Simulation summary

compound, space group, case, theory, result
PtNiAl3, P3m1, +1.6% uniaxial strain along [1-100], GGA-PBE, "density of states within about 0.2 eV of the Fermi level 0.219 states/eV per atom; energy relative to the unstrained cell 2.057 meV/atom; uniaxial stress, positive in tension 2.734 GPa"
ordered MoSe₀.₇₅S₁.₂₅, "Cm, monoclinic", "-3.6% biaxial strain in the (100) plane, other dimensions held", PBE+D3(BJ), "hole mass (harmonic mean over directions) 1.034 m_e; energy relative to the unstrained cell 42.46 meV/atom; mean in-plane stress, positive in tension -10.93 GPa"
CdPtSeTe, "P4/mmm, tetragonal", -, PET-OMAD-S (machine-learned potential), energy of formation -0.2 eV per atom
marcasite FeS2, Pnnm, "+2% biaxial strain in the (001) plane, other dimensions held", LDA, calculated band gap 0.7 eV
ordered PbHf₀.₅Zr₀.₅O₃, "P4mm, tetragonal", +1.6% biaxial strain in the (110) plane, r²SCAN, lattice constant a 5.851 Å; lattice constant c 4.294 Å; density 8.814 g/cm³; mean distance to the nearest neighbour 2.132 Å; shortest distance from Hf to its first shell of neighbours 1.972 Å; longest distance from Hf to its first shell of neighbours 2.322 Å
WZrO₅, "Pmn2₁, orthorhombic", +2.4% biaxial strain in the (010) plane, GGA-PBEsol, mean electron mass 0.54 electron masses
ordered Sn₀.₅Ge₀.₅, "Pmma, orthorhombic", +1.5% shear strain between [100] and [010], GFN1-xTB (tight binding), lowest optical phonon at the zone centre (negative if imaginary) 23.19 cm⁻¹
InGaAsSb, Pmm2, +3% biaxial strain in the (001) plane, GGA-PBEsol, longest distance from As to its first shell of neighbours 2.671 Å; strain normal to the (001) plane -3.165 %